Calculated properties

Calculations on In2Ca5Sb6 in #55 with r2SCAN+rVV10 yield a mean Bader charge on calcium atoms of 1.41 e, a mean Bader charge on indium atoms of 0.31 e and a mean Bader charge on antimony atoms of -1.28 e.